First-principles data

third transition state in the aqueous cleavage of the Si-Si bond of SiH3-SiH3 (a cluster model of silicon) by OH⁻, no further explicit waters, etchant at 1 mol/L, associative path; at this point: H transfer by ωB97M-V/SMD//B3LYP-D4 => charge of the central Si in Knizia's intrinsic atomic orbital scheme 1.01 e, IAO charge on the leaving Si 0.00 e
third intermediate in the aqueous cleavage of the Si-Si bond of SiF2-Si on an edge of a ten-atom cage cut from silicon and capped with H, as on a (100) face (a cluster model of silicon) by water (helped by NH3), 3 further explicit waters, etchant at 1 mol/L, associative path; at this point: with the bond broken and a new group on the center by ωB97M-V/SMD//B3LYP-D4 => charge of the central Si in Knizia's intrinsic atomic orbital scheme 1.65 e, IAO charge on the leaving Si -0.38 e, WBI of the newly formed Si–O bond 0.77
the third transition state in the aqueous cleavage of the Si-Ge bond of Si(GeH3)(OH)2-GeH3 (a cluster model of SiGe) by OH⁻, 6 further explicit waters, etchant at 1 mol/L, associative path; at this point: H transfer by ωB97M-V/SMD//B3LYP-D4 => charge of the central Si in Knizia's intrinsic atomic orbital scheme 1.54 e, IAO charge on the leaving Ge -0.12 e
the third transition state in the aqueous cleavage of the Si-Ge bond of SiH2(GeH3)-GeH3 (a cluster model of SiGe) by HF2⁻, 4 further explicit waters, etchant at 1 mol/L, associative path; at this point: Si-F forms and 2 H transfers by ωB97M-V/SMD//B3LYP-D4 => charge of the central Si in Knizia's intrinsic atomic orbital scheme 0.93 e, IAO charge on the leaving Ge -0.40 e, Si-F WBO (bond being formed) 0.17
third transition state in the aqueous cleavage of the Si-Si bond of Si(OH)3-Si(SiH3)2GeH3 (a cluster model of SiGe) by water, 3 further explicit waters, in pure water, associative path; at this point: H transfer by ωB97M-V/SMD//B3LYP-D4 => charge of the central Si in Knizia's intrinsic atomic orbital scheme 1.92 e, IAO charge on the leaving Si -0.27 e
INT2 for cleavage of the Si-Ge bond of the SiGe model cluster Si(GeH₃)(OH)F-GeH₃ by F⁻ in aqueous solution, 3 further explicit waters, etchant at 1 mol/L, associative path; at this point: with the bond broken and a new group on the center by ωB97M-V/SMD//B3LYP-D4 => charge of the central Si in Knizia's intrinsic atomic orbital scheme 1.66 e, IAO charge on the leaving Ge -0.39 e
third transition state (TS3) in the aqueous cleavage of the Si-Si bond of Si(SiH₃)(OH)₂-SiH₃, a cluster model of silicon, by HF₂⁻, 6 further explicit waters, etchant at 1 mol/L, associative path; at this point: H transfer by ωB97M-V/SMD//B3LYP-D4 => charge of the central Si in Knizia's intrinsic atomic orbital scheme 1.56 e, IAO charge on the leaving Si -0.10 e
third saddle point along the neutral hydrolysis path of the Si-Ge bond of Si(OH)F₂-GeH₃ (cluster model for SiGe) in water, 3 further explicit waters, in pure water, associative path; at this point: 2 H transfers by ωB97M-V/SMD//B3LYP-D4 => charge of the central Si in Knizia's intrinsic atomic orbital scheme 2.05 e, IAO charge on the leaving Ge -0.19 e